First-principles data

TaF5 on the hydroxylated (-111) facet of monoclinic-phase HfO2 bearing both terminal (2.3 nm⁻²) and bridging (2.3 nm⁻²) OH, undissociated, 0.76 molecules/nm² by r²SCAN+rVV10 (remark: partly dissociated, with a bond stretched by over 18%; distant slab atoms move, so it may depend on the cell's size; a bond of the surface opens) => shortest F-Hf bond length between adsorbate and surface 2.10 Å, shortest Ta-O bond length between adsorbate and surface 2.01 Å, closest H···F hydrogen-bonding contact, surface O-H as donor 1.86 Å, largest Ta-F bond length change upon adsorption 0.352 Å
amorphous gallium zinc oxide with an atomic Ga:Zn ratio of 1:1, O atom (bonded to 3 Ga; 2.84 Å from the defect) at interstitial H (charge -1; as H on metal; nearest metals Ga at 1.6 Å, Zn at 2.4 Å, Ga at 3.0 Å, Ga at 3.2 Å and Zn at 3.3 Å) by HSE06 on r²SCAN geometries (remark: such values missed their lab check; a learned potential made the glass; usually not the lowest form at this charge) => NQCC C_Q for ¹⁷O -2.12 MHz
amorphous SiO2 surface with an OH density of 4.1 nm⁻², reaction [C4H10O2Si]H* + Ru(EtCp)2 → [C4H10O2Si]Ru(EtCp)* + EtCpH (Ru(EtCp)2 = bis(ethylcyclopentadienyl)ruthenium) at a full inhibitor layer of butyltrihydroxysilane (bound by Si(nBu)(OH)3 + H* → SiC4H11O2* + H2O; 2.8 per nm²), less one molecule per cell,, 1.45 nm² surface unit cell, gas-phase pressure of 10 Pa by transition-state theory on rev-vdW-DF2//r²SCAN+rVV10 (remark: not checked against measurements; an unconfirmed saddle; one patch of a glass that a learned potential made; the product can fall back, so it assumes a further step that takes 1 s; the separated products may be too high; the slab has a lower form; with estimated vibrations) => log10(net TOF / s⁻¹) at 150 °C, without competing reactions -19.1, log10(net TOF / s⁻¹) at 250 °C, without competing reactions -16.1, log10(net TOF / s⁻¹) at 350 °C, without competing reactions -13.5
solution equilibrium [TiO(OH)4]^2- + C3H4O4 <=> [TiO(C3H2O4)(OH)2]^2- + 2 H2O with water as the solvent, ligand, in any protonation state: malonate by ωB97M-V/SMD//B3LYP-D4 with 12 explicit outer waters plus a DLPNO-CCSD(T) correction found without them (remark: not checked against measurements, and ωB97M-V/SMD's mean absolute error on binding constants is 1.8 log units) => common logarithm of the reaction equilibrium constant at 25 °C 15.4
ClF3 on mono-F-terminated Si(100)-(2×1), both dimer atoms carrying one F each, undissociated, 0.85 molecules/nm² by rev-vdW-DF2//r²SCAN+rVV10 (remark: not checked against measurements; at best metastable, as a reacted form is lower in r2SCAN+rVV10) => binding energy to the surface (negative if bound) -0.46 eV
H interstitial in amorphous In-Ga-O (In:Ga = 1:5), E_F − E_CBM = 0, Δμ = 0 with respect to ½H2 by HSE06 (remark: a learned potential made the glass; the activation energy is too high, to judge by measurements) => σ over samples of min E_f + E_m (long-range), charge +1 0.08 eV
first transition state in the aqueous cleavage of the Si-Si bond of SiH2(OH)-SiF3 (a cluster model of silicon) by water, 3 further explicit waters, in pure water, associative path; at this point: Si-O forms by ωB97M-V/SMD//B3LYP-D4 (remark: the vibrations don't confirm a saddle) => Si–Si(leaving group) Wiberg bond index 0.87, net atomic charge of the silicon centre from intrinsic atomic orbitals 0.85 e, IAO-derived partial atomic charge on the Si being displaced 1.63 e, Wiberg bond order of the Si–O bond being formed 0.07
CuAl2 (I4/mcm), off-center H on Cu's site by LAK + defect scattering theory (remark: not checked against measurements) => direction-averaged residual resistivity per atomic percent in the dilute limit 4.11 μΩ cm per at.%
reactant complex of the gas-phase ligand exchange MoH2Cp2 + AlCl3 → MoHCp2Cl + AlHCl2, S = 0 by ωB97X-D3(BJ) => ΔS with respect to the free reactants at 298 K and 1 bar -168.7 J/(mol K), Mo···Al separation in the additional bonding contact between the reactants 2.76 Å, bond order (Mayer) of the additional Mo···Al bonding interaction between the reactants 0.47, H···Al separation in the additional bonding contact between the reactants 2.01 Å, bond order (Mayer) of the additional H···Al bonding interaction between the reactants 0.19, total Hirshfeld charge of the reactant 1 fragment 0.51 e
La/Al co-doped SrTiO3 perovskite (1 La replacing Sr and 1 Al replacing Ti per 4 f.u.), epitaxial (110) film at a biaxial strain of +2%, most stable of the arrangements tested, P1 structure by r²SCAN+rVV10 (remark: not checked against measurements; for one orientation of the dopants) => La-site ECoN 10.9, maximum displacement of lanthanum atoms from their ideal sites 0.11 Å, average Ti bond length 1.962 Å, shortest Ti bond length 1.890 Å, Ti-site ECoN 5.9, maximum displacement of titanium atoms from their ideal sites 0.06 Å
amorphous indium zinc oxide with an atomic In:Zn ratio of 1:5, Zn atom (bonded to 5 O; 2.51 Å from the defect) at interstitial H (charge +1; as a hydroxyl; nearest metals Zn at 2.4 Å, Zn at 2.5 Å, Zn at 2.6 Å, Zn at 2.6 Å and Zn at 2.7 Å) by r²SCAN (remark: not checked against measurements; a learned potential made the glass; includes a lasting rearrangement of the glass; without the cell's charged background, about 0.2 eV higher per unit of positive charge; with the core hole its sign may differ) => Zn 1s BE shift (initial state only) vs. mean Zn BE of the defect-free film -0.21 eV, initial-state ΔBE(Zn 1s) vs. the same atom without the defect 0.03 eV
HfZrO4 (Pc), vacancy of Zr, polar orthorhombic phase, Hf and Zr in alternate (001) planes, charge -4 by r²SCAN (remark: such values missed their lab check) => initial-state chemical shift of the oxygen 1s binding energy for one atom 2.2 Å from the centre of the defect, referenced to the perfect lattice -1.33 eV, initial-state ΔE_B(O 1s), defective minus perfect crystal, for a single atom 2.3 Å from the defect centre (lower signed value of 2 site types there) -1.32 eV, initial-state O 1s core-level binding energy shift relative to the pristine crystal for an atom 2.3 Å from the defect center (higher value of 2 inequivalent site types at that distance) -1.14 eV, initial-state ΔE_B(O 1s), defective minus perfect crystal, for a single atom 2.4 Å from the defect centre (lower signed value of 2 site types there) -1.26 eV, initial-state O 1s core-level binding energy shift relative to the pristine crystal for an atom 2.4 Å from the defect center (higher value of 2 inequivalent site types at that distance) -1.16 eV, initial-state ΔE_B(O 1s), defective minus perfect crystal, for a single atom 2.5 Å from the defect centre (lower signed value of 2 site types there) -1.22 eV
amorphous InGaZnO4 (cooled at 3 K/ps), O atom (bonded to 3 In and 1 Ga; to 2 In and 1 Ga without the defect; 2.59 Å from the defect) at interstitial H (charge -1; as H on metal; nearest metals Zn at 1.8 Å, In at 2.0 Å, Zn at 2.1 Å, Ga at 3.1 Å and Ga at 3.4 Å) by r²SCAN (remark: such values missed their lab check; a learned potential made the glass; usually not the lowest form at this charge; includes a lasting rearrangement of the glass) => NQCC C_Q for ¹⁷O 3.81 MHz, EFG asymmetry parameter η 0.76
zinc-blende GaP (F-43m), O on P's site, charge 0, spin 1/2, about C3v symmetry, nucleus: P with 4 Ga at 2.35 to 2.36 Å, 2.36 Å from the atom with the most spin, mean of 3 alike by HSE06 (remark: the isotropic part lacks core polarization) => ³¹P HFC A_xx (principal value of smallest magnitude) 64.8 MHz, middle principal phosphorus-31 HFC value by magnitude 68.3 MHz, ³¹P HFC A_zz (principal value of largest magnitude) 106 MHz
*SiH3SiHSiH3 decomposition to *SiH3SiH + *SiH3 over the Si-terminated (021) facet of ZrSi2 (lattice constants c < a < b) by rev-vdW-DF2 (remark: not checked against measurements; a bond is so stretched that an adsorbate may be little more than its pieces) => reaction energy relative to isolated adsorbed species, without coadsorbate interactions -0.92 eV
the aqueous cleavage of the Si-O bond of Si(OH)3-OSn(OH)3 (a cluster model of a silicate of Sn) by HF2⁻, 3 further explicit waters, etchant at 1 mol/L, associative path by ωB97M-V/C-PCM//B3LYP-D4 (remark: this method missed its lab check; the metal has fewer neighbors than in many solids, so may react far more easily than its film; the metal may hold too few waters; forms with a further bridge, which can be much lower, were left out) => ΔG‡ at 25 °C (maximum rise in G from the reactants or any prior minimum) 47.8 kJ/mol, log₁₀(k_TST/s⁻¹) per bond (25 °C, [etchant] = 1 M) 4.4
amorphous mixed oxide of indium, gallium and zinc in the atomic proportions 2:1:2, In atom (with a share of the trapped electrons; neighbours O at 2.14, 2.18, 2.33 and 2.60 Å; nearest metal In at 2.81 Å; 4.12 Å from the defect) at interstitial H (charge -1; as a hydroxyl; nearest metals Zn at 2.3 Å, Zn at 2.4 Å, In at 2.5 Å, In at 2.7 Å and In at 3.3 Å) by LAK on r²SCAN geometries (remark: such values missed their lab check, which had only other elements; a learned potential made the glass; metals trap two of the electrons, and in HSE06 such forms are almost never as stable as charge +1; includes a lasting rearrangement of the glass) => ¹¹⁵In C_Q -334 MHz, EFG asymmetry parameter η 0.53
unimolecular decomposition of NbF4Cl(g) to NbF4(g) and Cl(g) by r²SCAN-D4//ωB97X-D3(BJ) (remark: not checked against measurements) => D_0 3.87 eV
gas-phase conversion of IrF6 to Ir(NH2NH)F5 via protonolysis by N2H4 with release of HF by PW6B95-D3(BJ)//ωB97X-D3(BJ) (remark: the same calculation in ωB97M-V missed its lab check on activation energies; spin-contaminated; one step's saddle wasn't found in DFT; strong spin-orbit coupling is left out) => transition-state enthalpy at 298 K (relative to the separated reactants, doublet path, step 1 of 2) -112.3 kJ/mol
Si0.5Ge0.5(100)-(2×1) with its dimer atoms each bearing one H, etch step (*Ge)SiH3 + H(g) → *Ge• + SiH4(g) (H• breaking the last Si-Ge back bond, from the Si side; once the site has reacted with 2 H2), initial bond lengths at one Si site: Si–H 1.48, 1.48, 1.49 Å, Si–Ge 2.39 Å, cell area 1.22 nm² by r²SCAN+rVV10 (remark: one random arrangement of the alloy) => zero-point energy correction to the reaction energy, from separated reactants to separated products 0.15 eV
one Sr atom on free-standing pristine monolayer h-BN by RPBE on r²SCAN+rVV10 geometries (remark: not checked against measurements) => E_b for penetration through the sheet, from the landing site 8.75 eV
Si–O bond-breaking reaction in aqueous OH⁻ etching of SiGe oxide, modeled by the SiF3-OGe(OH)3 cluster, associative attack at 1 molar etchant, with 3 more water molecules included explicitly by ωB97M-V/SMD//B3LYP-D4 (remark: this method missed its lab check) => G(INT3, adduct) − G(separated reactants) at 25 °C -45.4 kJ/mol, ΔG(separated reactants → product complex) at 25 °C -79.4 kJ/mol
Cu (Fm-3m), unsupported 0.62-nm-thick nanosheet with (111) faces, made, 3 layers of atoms, upper face decorated with ordered fluorine adatoms (9 nm⁻²), J ∥ [10-1], T = 300 K by r²SCAN (remark: not checked against measurements) => ballistic Landauer conductance per unit width at μ − E_F = -0.2 eV 6.07 G₀/nm, ballistic Landauer conductance per unit width at μ − E_F = -0.1 eV 6.17 G₀/nm, ballistic Landauer conductance per unit width at μ − E_F = +0.1 eV 6.24 G₀/nm, ballistic Landauer conductance per unit width at μ − E_F = +0.2 eV 6.23 G₀/nm
gaseous S(NH2)2, name: diamidosulfur by ωB97X-D3(BJ) => S–N distance (center to ligand) 1.675 Å, ∠N–S–N 110 °
gaseous PdO(OH), name: hydroxooxopalladium by ωB97M-V//ωB97X-D3(BJ) (remark: the doublet is spin-contaminated, so the true gap may differ much) => electronic spin-state splitting E_doublet − E_quartet 0.29 eV
SiO2 on the (001) surface of Si0.75Ge0.25 constrained in plane to the silicon lattice, Si atom (bonded to 2 Si at 2.35 to 2.36 Å and 1 Ge at 2.37 Å; 2.3 Å from the defect's centre; 3.4 Å into the Si0.75Ge0.25 from the interface) at a Si vacancy (charge -1; spin moment 1 μB; 4.8 Å into the Si0.75Ge0.25 from the interface) in a stack by r²SCAN ΔSCF on HSE06 geometries (remark: atoms' shifts narrowly missed their lab check; one small model of the interface; the alloy is an ordered stand-in; the mean of any spin-split line; includes a move of the unpaired electrons, which photoemission may not show; the frozen core made Si's shifts 12% too large in test molecules; not converged with the cell's size) => Si 2p core-level shift relative to the same atom in the defect-free structure -1.00 eV
reaction MoCl4* + SiCl3* → MoCl3* + SiCl4* on Si-terminated hexagonal MoSi2(10-11) by harmonic transition-state theory on optB88-vdW//rev-vdW-DF2 (remark: the same calculation in rev-vdW-DF2 missed its lab check on barriers; the surface itself rearranges; only an estimate, as no saddle converged; further bonds break past the saddle) => 200 °C forward rate constant per site at unit coverages, log10(k/s⁻¹) 8.9, 300 °C forward rate constant per site at unit coverages, log10(k/s⁻¹) 9.5, 400 °C forward rate constant per site at unit coverages, log10(k/s⁻¹) 9.9, log10 of the backward rate constant in site⁻¹ s⁻¹ at 300 °C and unit coverages 6.7
Al-doped polar orthorhombic (Pca2_1) Hf0.5Zr0.5O2 with Al on 6.25% of cation sites, compensating vacancies on 1.56% and uncompensated vacancies on 1.56% of the O sites, at zero stress, one Hf15Zr15Al2O62 SQS realization, spatially uniform switching, roles of polar and spacer layers exchanged by HSE06 on r²SCAN+rVV10 geometries (remark: not checked against measurements) => polarization reversal barrier 51.6 meV per formula unit
VSi2 (P6222), (10-13) surface, outer planes as cut: Si/Si2/V/Si2 at depths of 0.0/0.3/0.6/0.9 Å by optB88-vdW//rev-vdW-DF2 (remark: not checked against measurements) => work function 4.88 eV [measured: VSi2 (P6222): work function = 3.2 eV (298 K)]
gaseous CHClI, name: chloroiodomethyl radical by B2GP-PLYP-D3(BJ)//ωB97X-D3(BJ) (remark: not checked against measurements) => first vertical ionization energy 8.06 eV, vertical electron affinity (VEA) 0.56 eV, EA_ad 1.58 eV, vertical photodetachment energy of the anion 2.56 eV
intermediate in the aqueous cleavage of the Ge-H bond of GeH(GeH3)F-H (a cluster model of germanium) by water, 3 further explicit waters, in pure water, associative path; at this point: adduct by B3LYP-D4/C-PCM => d(Ge–H) for the bond to the leaving group 1.531 Å, Ge-O bond length (entering group) 2.431 Å, entering group–reaction centre–leaving group bond angle 79 °
a 5-atom Co cluster on Ti(0001), lowest flat-lying form by PBEsol (remark: the program warned about an electronic state; the slab's magnetism may be an artefact; its magnetic state differs between methods) => shortest Co-Co bond length in the cluster 2.49 Å, distance to the nearest surface Ti atom 2.17 Å, net spin magnetization of the cluster by Hirshfeld partitioning 0.0 μ_B, cluster adhesion energy referenced to the unrelaxed gas-phase cluster in its supported shape (positive means bound) 21.29 eV